{"formula": "monoclinic hafnium titanium zirconium nitride HfTi2Zr3N4", "sg": "Cm", "xc": "LAK", "density of states within about 0.4 eV of the Fermi energy [states/eV per atom]": 0.484}
{"formula": "trigonal Al4N3P", "sg": "P3m1", "case": "S_{P} defect, 1/4 substitution", "xc": "PBEsol", "density of states within about 0.4 eV of the Fermi energy [states/eV per atom]": 0.115}